First-principles data

Q: What does r²SCAN+rVV10 give for orthorhombic Cs₂InGaS₄ (Fddd)?
A: The volume per atom is 31.9 Å^3/atom.

Q: What does r²SCAN give for tetragonal Mg₃Pd₁₂Zn (P4/mmm)?
A: The volume per atom is 15.0 Å^3/atom.

Q: What does r²SCAN give for rhombohedral Ag₃BiS₃ (R3̄)?
A: The volume per atom is 22.6 Å^3/atom.

Task: estimate the r²SCAN result for Sc5Ni2Bi (I4/mcm).
Answer: volume per atom 20.7 Å^3/atom

Task: estimate the r²SCAN result for hexagonal Zr₆RuSe₂ (P6̄2m).
Answer: volume per atom 19.9 Å^3/atom

Q: What does r²SCAN+rVV10 give for tetragonal Ba₂CdS₂I₂ (I4/mmm)?
A: The volume per atom is 32.9 Å^3/atom.

Q: What does r²SCAN give for hexagonal Nb₄GaC₂Sb (P6̄m2)?
A: The volume per atom is 15.2 Å^3/atom.

Task: estimate the r²SCAN result for Hf2Ti4In3 (C2/m).
Answer: volume per atom 19.8 Å^3/atom

Q: What does r²SCAN give for hexagonal Sc₆IrSe₂ (P6̄2m)?
A: The volume per atom is 20.1 Å^3/atom.

Task: estimate the r²SCAN+rVV10 result for CsLuFeS3 (Cmcm).
Answer: volume per atom 25.6 Å^3/atom

Q: What does r²SCAN give for cubic Lu₄PdGa₁₂ (Im3̄m)?
A: The volume per atom is 17.8 Å^3/atom.

Q: What does r²SCAN give for K2MgH2F2 (I4/mmm)?
A: The volume per atom is 14.6 Å^3/atom.